Calculated properties

Bi2SiO5 in Pnma; r2SCAN shifted to the HSE06 gap + spin-orbit coupling; long-wavelength limit of the optical refractive index n∞ 2.17; electronic part of the relative permittivity (εel) 4.69; index of refraction at 589 nm 2.24; birefringence Δn at long wavelengths 0.117; refractive-index anisotropy at 589 nm 0.139; Abbe no. 20
BiHg4S2Cl5 in P2_1; r2SCAN+rVV10 shifted to the HSE06 gap; long-wavelength limit of the optical refractive index n∞ 2.28; electronic part of the relative permittivity (εel) 5.18; index of refraction at 589 nm 2.41; birefringence Δn at long wavelengths 0.172; refractive-index anisotropy at 589 nm 0.227; Abbe no. 12
K3WCl2F6 in P-3m1; r2SCAN+U shifted to the HSE06 gap; long-wavelength limit of the optical refractive index n∞ 1.57; electronic part of the relative permittivity (εel) 2.48; index of refraction at 589 nm 1.60; birefringence Δn at long wavelengths 0.001; refractive-index anisotropy at 589 nm 0.004; photon energy hν at the 1 per micron onset of direct absorption 3.35 eV
C3H11N6O3PS2 in P-1; r2SCAN+rVV10 shifted to the HSE06 gap; long-wavelength limit of the optical refractive index n∞ 1.76; electronic part of the relative permittivity (εel) 3.10; index of refraction at 589 nm 1.79; birefringence Δn at long wavelengths 0.159; refractive-index anisotropy at 589 nm 0.166; Abbe no. 34
Nd6N3S4Br in Pnma; r2SCAN shifted to the HSE06 gap; long-wavelength limit of the optical refractive index n∞ 2.48; electronic part of the relative permittivity (εel) 6.17; index of refraction at 589 nm 2.65; birefringence Δn at long wavelengths 0.046; refractive-index anisotropy at 589 nm 0.068; photon energy hν at the 1 per micron onset of direct absorption 2.51 eV
Cu2BeSiTe4 in I-42m; r2SCAN+rVV10 shifted to the HSE06 gap; long-wavelength limit of the optical refractive index n∞ 3.12; electronic part of the relative permittivity (εel) 9.73; index of refraction at 589 nm 3.25; birefringence Δn at long wavelengths 0.098; refractive-index anisotropy at 589 nm 0.438; photon energy hν at the 1 per micron onset of direct absorption 1.15 eV
K2PoCl8 in C2/m; r2SCAN+rVV10 shifted to the HSE06 gap; long-wavelength limit of the optical refractive index n∞ 1.82; electronic part of the relative permittivity (εel) 3.31; index of refraction at 589 nm 1.88; birefringence Δn at long wavelengths 0.246; refractive-index anisotropy at 589 nm 0.289; Abbe no. 18
Sr3Ag2Sc2O5S2 in I4/mmm; r2SCAN shifted to the HSE06 gap; long-wavelength limit of the optical refractive index n∞ 2.21; electronic part of the relative permittivity (εel) 4.89; index of refraction at 589 nm 2.32; birefringence Δn at long wavelengths 0.046; refractive-index anisotropy at 589 nm 0.043; photon energy hν at the 1 per micron onset of direct absorption 2.54 eV
Tl2InVCl6 in P-1; r2SCAN+U+rVV10 shifted to the HSE06 gap; long-wavelength limit of the optical refractive index n∞ 2.12; electronic part of the relative permittivity (εel) 4.51; index of refraction at 589 nm 2.42; birefringence Δn at long wavelengths 0.072; refractive-index anisotropy at 589 nm 0.512; photon energy hν at the 1 per micron onset of direct absorption 2.01 eV
Cs6Au2H3Cl in C2/m; r2SCAN+rVV10 shifted to the HSE06 gap; long-wavelength limit of the optical refractive index n∞ 2.11; electronic part of the relative permittivity (εel) 4.47; index of refraction at 589 nm 2.72; birefringence Δn at long wavelengths 0.327; refractive-index anisotropy at 589 nm 1.247; photon energy hν at the 1 per micron onset of direct absorption 2.17 eV
Rb3FeO3 in C2/m; r2SCAN+U shifted to the HSE06 gap; long-wavelength limit of the optical refractive index n∞ 1.76; electronic part of the relative permittivity (εel) 3.09; index of refraction at 589 nm 1.80; birefringence Δn at long wavelengths 0.091; refractive-index anisotropy at 589 nm 0.110; Abbe no. 24
C10H14B2Cl4N2O4Pd in P-1; r2SCAN+rVV10 shifted to the HSE06 gap; long-wavelength limit of the optical refractive index n∞ 1.78; electronic part of the relative permittivity (εel) 3.17; index of refraction at 589 nm 1.82; birefringence Δn at long wavelengths 0.255; refractive-index anisotropy at 589 nm 0.283; Abbe no. 24
AgGa(SeO4)2 in C2/m; r2SCAN shifted to the HSE06 gap; long-wavelength limit of the optical refractive index n∞ 1.81; electronic part of the relative permittivity (εel) 3.28; index of refraction at 589 nm 1.84; birefringence Δn at long wavelengths 0.055; refractive-index anisotropy at 589 nm 0.060; Abbe no. 37
Ba2TeSe4 in P21/m; r2SCAN+rVV10 shifted to the HSE06 gap; long-wavelength limit of the optical refractive index n∞ 2.89; electronic part of the relative permittivity (εel) 8.37; index of refraction at 589 nm 3.68; birefringence Δn at long wavelengths 0.616; refractive-index anisotropy at 589 nm 1.094; photon energy hν at the 1 per micron onset of direct absorption 1.68 eV
BaFe2CmO5 in P4/mmm; r2SCAN+U shifted to the HSE06 gap; long-wavelength limit of the optical refractive index n∞ 2.66; electronic part of the relative permittivity (εel) 7.08; birefringence Δn at long wavelengths 0.964; refractive-index anisotropy at 589 nm 1.778; photon energy hν at the 1 per micron onset of direct absorption 1.55 eV; calculated onset energy in excess of the band gap Eg 0.06 eV
Ba3CaOs2O9 in P-3m1; r2SCAN shifted to the HSE06 gap; long-wavelength limit of the optical refractive index n∞ 2.41; electronic part of the relative permittivity (εel) 5.83; index of refraction at 589 nm 2.71; birefringence Δn at long wavelengths 0.004; refractive-index anisotropy at 589 nm 0.002; photon energy hν at the 1 per micron onset of direct absorption 2.75 eV